layered hexagonal (held flat) Al0.75Sc0.25N with Ca on 2.08% of the cation sites and O on 2.08% of the anion sites, stress-free, one quasi-random Al35Sc12CaN47O cell by r2SCAN+rVV10 => average Bader charge of Al 2.51 e, average Bader charge of Sc 1.88 e, average Bader charge of Ca 1.40 e, average Bader charge of N -2.35 e, average Bader charge of O -1.60 e